Q: What does r2SCAN+rVV10 give for antipolar orthorhombic (Pbca) ZrO2 with Ba on 3.12% of the cation sites and compensating vacancies on 1.56% of the O sites (clamped to the polar phase's (001) plane at -3% biaxial strain, in its own lowest orientation, one quasi-random Zr31BaO63 cell)?
A: The mean Bader charge of Ba is 1.53 e, the mean Bader charge of Zr is 2.68 e and the mean Bader charge of O is -1.34 e.

Task: estimate the r2SCAN+rVV10 result for Ba-doped antipolar orthorhombic Pbca HfO2 with 3.12% Ba on the cation sites and 1.56% charge-compensating O vacancies on the O sites (film constrained in plane to the (111) net of the polar phase, biaxially strained by +1%, own lowest-energy orientation, alloy modeled by one Hf31BaO63 SQS).
Answer: mean Bader charge of Ba 1.54 e, mean Bader charge of Hf 2.73 e and mean Bader charge of O -1.37 e